Simulation summary

SnNaCl3 (Cmc2_1, No. 36) by MGGAC => electron effective mass 0.81 m_e
Li6SbAs (P-6m2), 1 + 1 superlattice by DFT-PBEsol => electron effective mass 0.28 m_e